the reaction CH3C(CH2)C(C)CH2* + O* → CH2C(C)C(CH2)CH2* + OH* on Ru(10-15) | rev-vdW-DF2 (remark: the barrier may be too low, as DFT didn't follow the whole path) | C-H distance in the transition state (breaking bond) 1.45 Å | H-O distance in the transition state (forming bond) 1.15 Å | magnitude of the transition state's imaginary frequency (rigid slab) 1100 cm-1 | net Bader charge on the adsorbate in the transition state -1.43 e | zero-point correction to the forward barrier -0.15 eV
dissociation of adsorbed C₂H₅ into adsorbed C₂H₄ and H on Mo(321) | rev-vdW-DF2 | C-H distance in the transition state (breaking bond) 1.54 Å | magnitude of the transition state's imaginary frequency (rigid slab) 842 cm-1 | net Bader charge on the adsorbate in the transition state -0.59 e | zero-point correction to the forward barrier -0.12 eV
CH(ad) → C(ad) + H(ad) on Ir(111) (CH precoverage: 7.8 nm⁻²), slab area 1.03 × 10⁻¹⁴ cm² per cell | rev-vdW-DF2 | C-H distance in the transition state (breaking bond) 1.60 Å | magnitude of the transition state's imaginary frequency (rigid slab) 846 cm-1 | net Bader charge on the adsorbate in the transition state -0.40 e | zero-point correction to the forward barrier -0.15 eV
ALD surface step Rh(CH₂CHCH₂)₃* + O* → Rh(CH₂CHCH₂)₂(CH₂CHCH)* + OH* on Rh(111) with 5.1 nm⁻² of preadsorbed O, slab area 1.57 × 10⁻¹⁴ cm² per cell | rev-vdW-DF2 | C-H distance in the transition state (breaking bond) 1.41 Å | H-O distance in the transition state (forming bond) 1.26 Å | magnitude of the transition state's imaginary frequency (rigid slab) 1363 cm-1 | net Bader charge on the adsorbate in the transition state -0.15 e | zero-point correction to the forward barrier -0.13 eV